First-principles data

RbGaH2AsO4F3 (C2/c, monoclinic); r2SCAN; shear modulus: 16.7 GPa; Young's modulus: 42.3 GPa; Poisson ratio: 0.26; density: 3.66 g/cm³; hydrostatic bulk modulus: 28.4 GPa; universal anisotropy index: 2.5
LiFeP3O9 (P212121, orthorhombic); r2SCAN+U; shear modulus: 40.1 GPa; Young's modulus: 102 GPa; Poisson ratio: 0.28; density: 3.15 g/cm³; hydrostatic bulk modulus: 76.5 GPa; universal anisotropy index: 0.44
Ba3AuZn (P21/m); r2SCAN; shear modulus: 7.5 GPa; Young's modulus: 19.3 GPa; Poisson ratio: 0.29; density: 5.30 g/cm³; hydrostatic bulk modulus: 14.9 GPa; universal anisotropy index: 1.3
InAlP2 (P-4m2); r2SCAN; shear modulus: 41.8 GPa; Young's modulus: 107 GPa; Poisson ratio: 0.28; density: 3.68 g/cm³; hydrostatic bulk modulus: 79.1 GPa; universal anisotropy index: 0.55